DFT results

BaPd2Sn5 (Immm) / DFT (r2SCAN) (remark: elastically unstable) / density: 7.52 g/cm³